Simulation summary

| compound | space group | method | low-frequency dielectric constant |
|---|---|---|---|
| SnWO4 | P213 | r²SCANh | 13.9 |
| C4Na2Ni | C2/m, No. 12 | HSE06 | 11.4 |
| Li2CuTaTe2S2 | Cmm2 | HSE06 | 5.1 |
| O12Sc6W | R-3, No. 148 | r²SCAN | 30.3 |
| KLuMo2O8 | Pbcn, No. 60 | r²SCAN | 10.2 |
| Nb3O6Sc | R-3c, No. 167 | HSE06 | 14.2 |
| Ba2MoO5 | P2_12_12_1, No. 19 | r²SCAN | 23.7 |
| As4GaLi | P4_1, No. 76 | r²SCANh | 10.2 |
| trirutile O6Ta2V | - | r²SCAN, with HSE06's ε∞ | 29.2 |
| B1 SrTe | - | r²SCANh | 10.2 |
| Sr2Zr7O16 | P-1 | r²SCAN | 30.8 |
| B2Cu2S3Se | C2, No. 5 | r²SCAN | 9.3 |